First-principles data

Calculations on the reaction O(surface) + Cl2(g) → 2 Cl(surface) + 1/2 O2(g) on initially bare m-WO3(001) at an oxygen replacement density of 1.8 nm⁻², with 2 Cl taking the place of each O (1.08 nm² cell) with r2SCAN+rVV10 (remark: not checked against measurements) yield a ΔE_r averaged over coverage from 0 to this value of -0.08 eV.

With harmonic transition-state theory on rev-vdW-DF2, we obtain for the reaction Ni(CH3N(CH2)CH2CH2N(CH3)CH3)* → Ni* + CH3N(CH2)CH2CH2N(CH3)CH3* on Al-terminated Ni2Al3(10-11) (remark: this method missed its lab check on barriers; the surface itself rearranges; a lower minimum than the products' lies just after the saddle) a log10 k_b (s⁻¹ per site, unit coverages) at 300 °C of 3.7.

With r2SCAN ΔSCF on r2SCAN+rVV10 geometries, we obtain for a Sb atom (in C8H23OSb2Si2; bonded to 2 Si and Sb) of the adsorbed product of the step O-Sb(OEt)2* + Sb(SiMe3)3 → O-Sb(OEt)(Sb(SiMe3)2)* + SiMe3(OEt) (earlier: Sb(OEt)3 binds at O-H and loses OEt as EtOH) on α-cristobalite SiO2(101) surface with 4.9 single silanol groups per nm² (coverage 0.61 per nm²) (remark: its lab check passed, but had no case like this; its calibration, in a metal, may not carry over; the product may have lower forms; less sure, as electrons probably drifted into a level that the hole pulls down) a BE(Sb 3d5/2) relative to E_vac of the surface prior to adsorption (single-line experimental calibration) of 533.41 eV.

Calculations on an N atom (bonded to 2 H and C, and to La of the surface; donating 2 H bonds to O) of intact adsorbed aniline on hydroxylated hexagonal La2O3(0001), with 10.0 OH per nm² (coverage 0.83 per nm²) with HSE06 ΔSCF on r2SCAN+rVV10 geometries (remark: not checked against measurements; one of several forms of this termination; the surface is metastable, as it has a lower form; a bond of the surface opens; a little less sure, as it converged slowly) yield a shift in nitrogen 1s binding energy from that of nitrogen bonded to 2 H and C in gaseous aniline of -1.97 eV.

Calculations on an O atom (neighbours Zn at 1.92 Å (which has 4 O), Zn at 1.95 Å (4 O), Zn at 2.05 Å (3 O), Zn at 2.05 Å (4 O); 3.59 Å from the defect) at an O vacancy holding one H (charge -1; as H on metal; the missing O was bonded to 4 Zn; nearest metals Zn at 1.9 Å, Zn at 2.0 Å, Zn at 2.1 Å, Zn at 2.2 Å and Zn at 3.4 Å) in amorphous Ga-Zn-O with Ga:Zn = 1:5 with LAK on r2SCAN geometries (remark: such values missed their lab check; a learned potential made the glass; it may ionize in a larger cell; metals trap two of the electrons, and in HSE06 such forms are almost never as stable as charge +1) yield a ¹⁷O quadrupolar coupling constant C_Q of -2.56 MHz and a η (EFG) of 0.56.

With DFT-r2SCAN, we obtain for a complex of a vanadium substitutional on silicon and a scandium substitutional on silicon in 4H-SiC (on the quasi-cubic site of Si and the quasi-cubic site of Si, net spin 1 μB at charge -1 and 2 μB at charge -2) (remark: the pair isn't bound at some charges; such barriers missed their lab check, and real ones can be far lower) a classical barrier for electron capture at charge state -1 (configuration-coordinate diagram) of 0.04 eV and a Marcus activation energy for electron capture by the defect in charge state -1 of 0.04 eV.

Calculations on the reaction O-H* + Cu(acac)2 → O-Cu(acac)* + Hacac (first ligand exchange) on hydroxylated m-HfO2(-111) (2.3 terminal OH nm⁻², 2.3 bridging OH nm⁻²) (1.31 nm² cell) with HSE06-D3(BJ)//r2SCAN+rVV10 (remark: r2SCAN+rVV10 missed its lab check on barriers; a higher saddle may lie on the way; a lower path may exist; crowded by its periodic images) yield an activation barrier from the adsorbed state of 1.22 eV, an energy of the transition state above the separated reactants of -1.38 eV and a reverse barrier height with respect to the products in their adsorbed state of 0.12 eV.

With r2SCAN-D4/SMD//B3LYP-D4, we obtain for the wet-etch reaction in which liquid water breaks the Ge-Ge bond of germanium modeled as a Ge(GeH3)(OH)2-GeH3 cluster (4 further explicit waters, in pure water, associative path) (remark: this method missed its lab check; in ωB97M-V/SMD it lies below a neighboring minimum, so is no barrier from that side) a Gibbs energy change at 25 °C on going from the separated reactants to transition state 1 (Ge-O formation accompanied by 2 H transfers) of 70.4 kJ/mol, a free energy of the second transition state (Ge–Ge bond breaking) with respect to the isolated reactants at 25 °C of 117.6 kJ/mol and a Gibbs energy ΔG of transition state 3 (hydrogen transfer step) with respect to infinitely separated reactants at 25 °C of 110.5 kJ/mol.

With transition-state theory with Eckart tunneling on ωB97M-V//ωB97X-D3(BJ), we obtain for the vapor-phase ligand metathesis of ReCl5 with SiH2Cl2 giving ReHCl4 and SiHCl3 (remark: not checked against measurements; strong spin-orbit coupling is left out) a base-10 logarithm of the limiting high-pressure rate constant k_∞ in cm³ molecule⁻¹ s⁻¹ at 100 °C of -22.6, a base-10 logarithm of the limiting high-pressure rate constant k_∞ in cm³ molecule⁻¹ s⁻¹ at 200 °C of -21.0, a base-10 logarithm of the limiting high-pressure rate constant k_∞ in cm³ molecule⁻¹ s⁻¹ at 300 °C of -19.9 and a base-10 logarithm of the limiting high-pressure rate constant k_∞ in cm³ molecule⁻¹ s⁻¹ at 400 °C of -19.2.

With HSE06 on r2SCAN+rVV10 geometries, we obtain for AbA-BcB-AbA-BcB-CaC-AbA-stacked 6L MoS2 (sites lettered from the bottom, anions in capitals) (remark: not checked against measurements) a vacuum-aligned VBM at Γ (upper-side vacuum) of -5.833 eV, a projected weight of the highest-energy valence band state on layer 1 from the bottom of 1 %, a projected weight of the highest-energy valence band state on layer 2 from the bottom of 6 %, a projected weight of the highest-energy valence band state on layer 3 from the bottom of 15 %, a projected weight of the highest-energy valence band state on layer 4 from the bottom of 31 % and a projected weight of the highest-energy valence band state on layer 5 from the bottom of 36 %.

Calculations on wurtzite AlN with Mg on 12.5% of the cation sites and Ge on 12.5% of the cation sites (stress-free, one quasi-random Al36Mg6Ge6N48 cell, lowest unconstrained path found for polarization reversal in 48 formula units) with DFT-PBEsol (remark: not checked against measurements) yield a polarization switching barrier of 78.5 meV per formula unit.

Calculations on Cr on Al's site in wurtzite AlN [P63mc] (charge 0, spin 3/2, about Cs symmetry, nucleus: Al with 4 N at 1.89 to 1.90 Å, 3.13 Å from the atom with the most spin) with DD-PBE0 on HSE06 geometries (remark: the isotropic part lacks core polarization) yield an isotropic ²⁷Al HFCC of 4.10 MHz and an axial part b of the aluminum-27 hyperfine interaction (A∥ = A_iso + 2b) of 0.69 MHz.

With DD-r2SCAN, we obtain for a vacancy–vacancy defect pair (V(Sb)–V(Ga)) in GaSb-I (in its lowest form at each charge) (remark: not checked against measurements) a P_min (q = -2, E_F at VBM), lowest principal value of the elastic dipole tensor P_ij (P > 0 for expansion) of -19.5 eV, an intermediate principal value of the force dipole tensor (elastic dipole, positive for dilation of the crystal) in the -2 charge state, E_F at the valence band top of -9.7 eV and a largest elastic dipole eigenvalue at charge -2, Fermi energy at the valence-band maximum (positive if the lattice expands) of -7.6 eV.

With DFT-r2SCAN, we obtain for Ga at the coincidence interface of Mo(110) with Ru(0001) (substituting on the most open Mo site, one solute atom per 1.05 nm², matched at 15:16 surface cells, rotated by 24.7°, Ru strained by 3% and 0.9%) (remark: not checked against measurements; an idealized interface, with no sites tried inside the Ru) an energy of the segregated solute minus that of the solute on a substitutional site in bulk Mo of -0.38 eV.

With r2SCAN+rVV10, we obtain for a surface Ru atom (bonded to 9 Ru, and to Al of the adsorbate; level with the adsorbate-free surface's top heavy atom; one of 3 alike) beside the adsorbed product of the step AlMe2* → AlMe* + Me* (earlier: AlMe3 monomer dissociates at its bond to Me) on bare Ru(0001) (coverage 0.99 per nm²) (remark: one Me had left the Al atom beforehand, which the equation doesn't show; the product may have lower forms) a minimum Ru–Ru bond length of 2.57 Å, an upper end of the Ru–Ru bond-length range of 2.85 Å and a substrate–adsorbate bond distance d(Ru–Al) of 2.44 Å.

With B3LYP-D4/C-PCM, we obtain for TS2 for cleavage of the In–O bond of the In2O3 model cluster In(OH)2(H2O)-OIn(OH)2(H2O) by HCl in water (3 further explicit waters, etchant at 1 mol/L, its parts already together, a path on which the metal first binds the new group; at this point: In-O breaks) an In(central)–O(leaving) bond length of 3.000 Å and a magnitude of the imaginary wavenumber of 83 1/cm.